At the DD-PBE0 on HSE06 geometries level, Mn on Zr's site in monoclinic ZrO2 (P21/c) (charge +1, spin 2, about C1 symmetry, nucleus: O with 3 Zr at 2.05 to 2.19 Å, 4.1 Å from the atom with the most spin) shows an isotropic ¹⁷O hyperfine coupling a of -1.54 MHz, an axial ¹⁷O hyperfine coupling b (A∥ = a + 2b) of -1.63 MHz, a quadrupole coupling eQVzz/h of ¹⁷O of 0.97 MHz and a net spin on the atom (in its Voronoi cell) of 0.034 electrons. At the r2SCAN on HSE06 geometries level, nitrogen substituting for oxygen next to magnesium substituting for hafnium in ordered Hf₀.₅Zr₀.₅O₂ (Pc) (polar orthorhombic phase, Hf and Zr in alternate (001) planes, charge +2, spin 1/2, on the O site with 2 Hf and 1 Zr at a mean 2.11 Å, about C1 symmetry, nucleus: O with 2 Hf at 2.12 to 2.21 Å and 2 Zr at 2.13 to 2.29 Å, 2.56 Å from the atom with the most spin) (remark: in a test radical the isotropic part was over 25% off the all-electron value) shows an isotropic ¹⁷O hyperfine coupling a of -6.73 MHz and an axial ¹⁷O hyperfine coupling b (A∥ = a + 2b) of -3.13 MHz. According to HSE06, titanium substituting for hafnium next to fluorine substituting for oxygen in monoclinic HfO₂ (P2₁/c) (charge -1, spin 1, on the O site with 3 Hf at a mean 2.08 Å, about C1 symmetry, nucleus: O with 3 Hf at 2.10 to 2.19 Å and 1 Ti at 2.23 Å, 2.23 Å from the atom with the most spin) has an isotropic ¹⁷O hyperfine coupling a of 1.81 MHz, an axial ¹⁷O hyperfine coupling b (A∥ = a + 2b) of -0.97 MHz, a net spin on the atom (in its Voronoi cell) of 0.041 electrons, a net s spin on the atom (in its PAW sphere) of -0.001 electrons and a net p spin on the atom (in its PAW sphere) of 0.005 electrons. At the r2SCAN on HSE06 geometries level, arsenic substituting for oxygen in c-In₂O₃ (charge +2, spin 1/2, about C1 symmetry, nucleus: O with 1 As at 1.79 Å and 2 In at 2.23 to 2.24 Å, 1.79 Å from the atom with the most spin) (remark: this charge is never the stable one; in a test radical the isotropic part was over 25% off the all-electron value) shows an isotropic ¹⁷O hyperfine coupling a of -15.8 MHz and an axial ¹⁷O hyperfine coupling b (A∥ = a + 2b) of -14.9 MHz. According to DD-PBE0 on HSE06 geometries, sulfur substituting for oxygen next to boron substituting for silicon in alpha-quartz SiO₂ (P3₂21) (charge 0, spin 1/2, about C1 symmetry, nucleus: O with 2 Si at 1.61 Å, 3.19 Å from the atom with the most spin) has an isotropic ¹⁷O hyperfine coupling a of -6.23 MHz, an axial ¹⁷O hyperfine coupling b (A∥ = a + 2b) of -1.67 MHz, a quadrupole coupling eQVzz/h of ¹⁷O of -5.63 MHz and a net spin on the atom (in its Voronoi cell) of 0.013 electrons. At the PBEsol on HSE06 geometries level, Mn on Al's site in alpha-Al2O3 (R-3c) (charge 0, spin 2, about C1 symmetry, nucleus: O with 3 Al at 1.83 to 1.94 Å and 1 Mn at 1.96 Å, 1.96 Å from the atom with the most spin) shows an isotropic ¹⁷O hyperfine coupling a of -8.92 MHz, an axial ¹⁷O hyperfine coupling b (A∥ = a + 2b) of -1.02 MHz, a quadrupole coupling eQVzz/h of ¹⁷O of 2.10 MHz and a net spin on the atom (in its Voronoi cell) of 0.086 electrons. According to HSE06, interstitial hydrogen next to silver substituting for zinc in zincite (ZnO) (charge +1, spin 1/2, about Cs symmetry, nucleus: O with 4 Zn at 1.96 to 2.04 Å, 3.09 Å from the atom with the most spin) (remark: sensitive to the k-mesh) has an isotropic ¹⁷O hyperfine coupling a of -8.62 MHz, an axial ¹⁷O hyperfine coupling b (A∥ = a + 2b) of -2.18 MHz, a quadrupole coupling eQVzz/h of ¹⁷O of 0.39 MHz, a field-gradient asymmetry η of 0.75, a net spin on the atom (in its Voronoi cell) of 0.013 electrons and a net s spin on the atom (in its PAW sphere) of 0.001 electrons. At the DD-PBE0 on HSE06 geometries level, a vacancy on the magnesium sublattice next to fluorine substituting for oxygen in rock-salt MgO (charge +1, spin 1, about Cs symmetry, nucleus: O with 6 Mg at 2.08 to 2.14 Å, 5.11 Å from the atom with the most spin, mean of 2 alike) (remark: HSE06, which gave the structure, may spread the hole too far) shows an isotropic ¹⁷O hyperfine coupling a of -1.29 MHz, an axial ¹⁷O hyperfine coupling b (A∥ = a + 2b) of -2.33 MHz, a quadrupole coupling eQVzz/h of ¹⁷O of -0.69 MHz and a net spin on the atom (in its Voronoi cell) of 0.025 electrons. At the r2SCAN on HSE06 geometries level, technetium substituting for germanium in rutile GeO₂ (P4₂/mnm) (charge +2, spin 1/2, about D2h symmetry, nucleus: O with 3 Ge at 1.87 to 1.92 Å, 4.4 Å from the atom with the most spin, mean of 8 alike) (remark: in a test radical the isotropic part was over 25% off the all-electron value) shows an isotropic ¹⁷O hyperfine coupling a of -0.69 MHz and an axial ¹⁷O hyperfine coupling b (A∥ = a + 2b) of -0.54 MHz. At the r2SCAN on HSE06 geometries level, Cr on La's site in hexagonal La2O3 (P-3m1) (charge -2, spin 5/2, about C1 symmetry, nucleus: O with 3 La at 2.35 to 2.36 Å and 1 Cr at 2.63 Å, 2.63 Å from the atom with the most spin) (remark: this charge is never the stable one; the ground state is unsure; in a test radical the isotropic part was over 25% off the all-electron value) shows an isotropic ¹⁷O hyperfine coupling a of -5.38 MHz and an axial ¹⁷O hyperfine coupling b (A∥ = a + 2b) of -0.34 MHz. At the DD-PBE0 on HSE06 geometries level, fluorine substituting for oxygen in zircon (ZrSiO₄) (charge 0, spin 1/2, about Cs symmetry, nucleus: O with 1 Si at 1.62 Å and 2 Zr at 2.12 to 2.19 Å, 2.12 Å from the atom with the most spin) (remark: this charge is never the stable one) shows an isotropic ¹⁷O hyperfine coupling a of 4.53 MHz, an axial ¹⁷O hyperfine coupling b (A∥ = a + 2b) of -1.69 MHz, a quadrupole coupling eQVzz/h of ¹⁷O of -2.44 MHz and a net spin on the atom (in its Voronoi cell) of 0.035 electrons. At the PBEsol on HSE06 geometries level, a vacancy on the oxygen sublattice next to titanium substituting for hafnium in hafnon (HfSiO₄) (charge -2, spin 1, about Cs symmetry, nucleus: O with 1 Si at 1.69 Å and 2 Hf at 2.14 to 2.22 Å, 3.97 Å from the atom with the most spin) shows an isotropic ¹⁷O hyperfine coupling a of 3.82 MHz, an axial ¹⁷O hyperfine coupling b (A∥ = a + 2b) of -0.23 MHz, a quadrupole coupling eQVzz/h of ¹⁷O of -2.52 MHz and a net spin on the atom (in its Voronoi cell) of 0.002 electrons. According to r2SCAN on HSE06 geometries, magnesium substituting for gallium next to iron substituting for gallium in monoclinic Ga₂O₃ (charge -1, spin 5/2, on the Ga site with 6 O at a mean 2.00 Å and the Ga site with 6 O at a mean 2.00 Å, about C1 symmetry, nucleus: O with 1 Ga at 1.81 Å, 1 Fe at 1.89 Å and 1 Mg at 2.04 Å, 1.89 Å from the atom with the most spin) (remark: in a test radical the isotropic part was over 25% off the all-electron value) has an isotropic ¹⁷O hyperfine coupling a of -17.1 MHz and an axial ¹⁷O hyperfine coupling b (A∥ = a + 2b) of -2.22 MHz. At the r2SCAN on HSE06 geometries level, B on Ga's site next to O on As's site in zinc-blende GaAs (F-43m) (charge 0, spin 1/2, about C3v symmetry, nucleus: O with 3 Ga at 1.99 Å, part of the defect, 3.58 Å from the atom with the most spin) (remark: this charge is never the stable one; in a test radical the isotropic part was over 25% off the all-electron value) shows an isotropic ¹⁷O hyperfine coupling a of -42.2 MHz and an axial ¹⁷O hyperfine coupling b (A∥ = a + 2b) of -1.44 MHz. At the HSE06 level, Au on Ti's site in tetragonal SrTiO3 (I4/mcm) (charge 0, spin 1/2, about C1 symmetry, nucleus: O with 1 Ti at 1.95 Å, 1 Au at 1.99 Å and 3 Sr at 2.63 to 2.81 Å, 1.99 Å from the atom with the most spin) (remark: this charge is never the stable one; some of the distortion may be the host's own) shows an isotropic ¹⁷O hyperfine coupling a of -14.0 MHz, an axial ¹⁷O hyperfine coupling b (A∥ = a + 2b) of -4.60 MHz, a quadrupole coupling eQVzz/h of ¹⁷O of -8.15 MHz, a field-gradient asymmetry η of 0.03, a net spin on the atom (in its Voronoi cell) of 0.023 electrons and a net s spin on the atom (in its PAW sphere) of 0.002 electrons. According to HSE06, silicon substituting for yttrium next to nitrogen substituting for oxygen in bixbyite Y₂O₃ (charge -1, spin 1/2, on the Y site with 6 O at a mean 2.28 Å, about C1 symmetry, nucleus: O with 4 Y at 2.22 to 2.38 Å, 2.38 Å from the atom with the most spin) (remark: this charge is never the stable one) has an isotropic ¹⁷O hyperfine coupling a of -17.6 MHz, an axial ¹⁷O hyperfine coupling b (A∥ = a + 2b) of -3.13 MHz, a quadrupole coupling eQVzz/h of ¹⁷O of -0.96 MHz, a field-gradient asymmetry η of 0.38, a net spin on the atom (in its Voronoi cell) of 0.061 electrons and a net s spin on the atom (in its PAW sphere) of 0.002 electrons. At the PBEsol on HSE06 geometries level, indium substituting for tin in rutile SnO₂ (P4₂/mnm) (charge 0, spin 1/2, about Cs symmetry, nucleus: O with 2 Sn at 2.15 to 2.17 Å and 1 In at 2.29 Å, with the most spin) shows an isotropic ¹⁷O hyperfine coupling a of -15.1 MHz, an axial ¹⁷O hyperfine coupling b (A∥ = a + 2b) of -58.7 MHz, a quadrupole coupling eQVzz/h of ¹⁷O of -2.25 MHz and a net spin on the atom (in its Voronoi cell) of 0.413 electrons.